Compound  Symmetry  System  Method  Remark  low-frequency dielectric constant
ZnB2GeO6  #148  -  GGA-PBEsol  -  10.7
Cs2KRbS2  #115  -  r²SCAN  -  6.7
Zn2SnGeP4  #82  +3.6% shear deformation between [100] and [001]  GGA-PBEsol  doubtful  14.4
MgInAlSe4  #82  -  r2SCAN+D4  -  8.2